Calculations on CoSbSe (P2_1/c) with r²SCAN+rVV10 yield a total magnetic moment per atom of 0.00 Bohr magnetons per atom.